Formula & Symmetry & Case & Theory & Remark & Electron affinity [eV] \\
\hline
ordered Cs₀.₅Rb₀.₅O(100) surface & Imm2 & film thickness 6.3 Å & PBEsol & - & 1.29 \\
CaSrF4 & R-3m & (11-20) surface, 7.9 Å film & PBEsol & - & 0.94 \\
BiScSTe2 & - & sheet & LAK & doubtful & 4.88 \\
Li3Al2GaO6 & P31m & (10-10) surface, 13.9 Å film & PBE & - & 4.06 \\
Cd₃SeTe₂(010) surface & Imm2 & film thickness 13.5 Å & PBEsol+D3(BJ) & - & 4.28 \\
disodium sulfate-V(010) surface & - & film thickness 12.2 Å & LDA & - & 2.47 \\
ordered Hf₀.₅Ti₀.₅O₂(010) surface & P2₁2₁2 & film thickness 5.1 Å & PBEsol & - & 3.71 \\
Ge (germanium) & - & (001) facet, H-terminated 9.9 Å slab & MS2 & - & 3.42 \\